| crystal | symmetry | method | result |
|---|---|---|---|
| HfTi2Sb | Cmcm | PET-MAD-S 1.6 (machine-learned potential) | VRH shear modulus G 36.99 GPa; Hill-averaged Young's modulus 99.47 GPa; Hill-averaged Poisson ratio 0.344; longitudinal wave speed cL in a polycrystal 4.305 km s⁻¹; vt (polycrystal) 2.097 km s⁻¹; Debye temperature derived from elastic moduli 260.4 K |
| SnGe2SiTe4S4 | P2 | MACE-MPA-0+D3(BJ) (machine-learned potential) | VRH shear modulus G 13.48 GPa; Hill-averaged Young's modulus 34.90 GPa; frequency of the highest optical mode at Γ in the computed cell 448.2 cm-1; alloy formation enthalpy from the P-4 parent compounds SnGe2SiTe8 and SnGe2SiS8 20.42 meV atom⁻¹; Hill-averaged Poisson ratio 0.295; longitudinal wave speed cL in a polycrystal 3.196 km s⁻¹ |
| Ti5Pd2NiSi8 | Pm | PET-OMat-S (machine-learned potential) | VRH shear modulus G 60.53 GPa; Hill-averaged Young's modulus 159.2 GPa; Hill-averaged Poisson ratio 0.315 |
| TiSiO4 (titanium orthosilicate) | F-43m | SevenNet-0 (machine-learned potential) | VRH shear modulus G 24.45 GPa; Hill-averaged Young's modulus 68.61 GPa; single-crystal elastic constant C11 139.1 GPa; single-crystal elastic constant C12 106.9 GPa; single-crystal elastic constant C44 32.38 GPa; Hill-averaged Poisson ratio 0.403 |
| BaSrZr2O6 | I-42m | rigid-ion Morse (force field) | VRH shear modulus G 97.78 GPa; Hill-averaged Young's modulus 243.2 GPa; single-crystal elastic constant C11 252.7 GPa; single-crystal elastic constant C12 99.60 GPa; single-crystal elastic constant C13 87.90 GPa; single-crystal elastic constant C33 387.4 GPa |
| BeCdSnPbAs4 | I-4 | MACE-MPA-0 (machine-learned potential) | VRH shear modulus G 19.75 GPa; Hill-averaged Young's modulus 52.91 GPa; frequency of the highest optical mode at Γ in the computed cell 477.4 cm-1; alloy formation enthalpy from the I-42m parent compounds BeCdSn2As4 and BeCdPb2As4 -1.922 meV atom⁻¹; Hill-averaged Poisson ratio 0.339; longitudinal wave speed cL in a polycrystal 3.719 km s⁻¹ |
| In4P3As | P3m1 | PBEsol | VRH shear modulus G 30.19 GPa; Hill-averaged Young's modulus 78.22 GPa; single-crystal elastic constant C11 107.5 GPa; single-crystal elastic constant C12 46.81 GPa; single-crystal elastic constant C13 35.09 GPa |
| La2Ir3Ni | R-3m | SevenNet-l3i5 (machine-learned potential) | VRH shear modulus G 41.89 GPa; Hill-averaged Young's modulus 114.9 GPa; single-crystal elastic constant C11 219.0 GPa; single-crystal elastic constant C12 129.2 GPa; single-crystal elastic constant C13 109.0 GPa; single-crystal elastic constant C33 212.9 GPa |
| SrCo4Ge6 | I-42m | SevenNet-0 (machine-learned potential) | VRH shear modulus G 29.46 GPa; Hill-averaged Young's modulus 81.00 GPa; single-crystal elastic constant C11 154.8 GPa; single-crystal elastic constant C12 77.42 GPa; single-crystal elastic constant C13 84.02 GPa; single-crystal elastic constant C33 173.7 GPa |
| ScCuB | Cmcm | PET-MAD-S 1.6 (machine-learned potential) | VRH shear modulus G 67.98 GPa; Hill-averaged Young's modulus 171.9 GPa; Hill-averaged Poisson ratio 0.264; longitudinal wave speed cL in a polycrystal 6.380 km s⁻¹; vt (polycrystal) 3.611 km s⁻¹; Debye temperature derived from elastic moduli 512.9 K |
| Mn4FeRh7Si4 | P-43m | PET-OMat-S (machine-learned potential) | VRH shear modulus G 60.87 GPa; Hill-averaged Young's modulus 166.5 GPa; frequency of the highest optical mode at Γ in the computed cell 330.2 cm-1; Hill-averaged Poisson ratio 0.367; longitudinal wave speed cL in a polycrystal 5.747 km s⁻¹; vt (polycrystal) 2.630 km s⁻¹ |
| BaY2Ag3 | P4/mmm | PET-OMat-S (machine-learned potential) | VRH shear modulus G 19.27 GPa; Hill-averaged Young's modulus 50.56 GPa; single-crystal elastic constant C11 67.36 GPa; single-crystal elastic constant C12 32.64 GPa; single-crystal elastic constant C13 33.00 GPa; single-crystal elastic constant C33 71.30 GPa |
| ZrTi3Ge2 | I4mm | PET-MAD-S 1.6 (machine-learned potential) | VRH shear modulus G 54.70 GPa; Hill-averaged Young's modulus 140.1 GPa; single-crystal elastic constant C11 145.3 GPa; single-crystal elastic constant C12 100.3 GPa; single-crystal elastic constant C13 63.11 GPa; single-crystal elastic constant C33 218.2 GPa |
| Sr2Au2Sb | P4/mbm | PET-MAD-S 1.6 (machine-learned potential) | VRH shear modulus G 15.64 GPa; Hill-averaged Young's modulus 42.19 GPa; single-crystal elastic constant C11 62.35 GPa; single-crystal elastic constant C12 40.34 GPa; single-crystal elastic constant C13 39.42 GPa; single-crystal elastic constant C33 55.61 GPa |
| Cu2HgSiSe2Te2 | Fmm2 | PET-OMat-S (machine-learned potential) | VRH shear modulus G 21.15 GPa; Hill-averaged Young's modulus 55.79 GPa; Hill-averaged Poisson ratio 0.319; longitudinal wave speed cL in a polycrystal 3.600 km s⁻¹; vt (polycrystal) 1.855 km s⁻¹; Debye temperature derived from elastic moduli 208.8 K |
| Nb2WMo6 | C2/m | PET-OMAD-S (machine-learned potential) | VRH shear modulus G 84.97 GPa; Hill-averaged Young's modulus 228.1 GPa; Hill-averaged Poisson ratio 0.342; longitudinal wave speed cL in a polycrystal 5.663 km s⁻¹; vt (polycrystal) 2.774 km s⁻¹; Debye temperature derived from elastic moduli 369.7 K |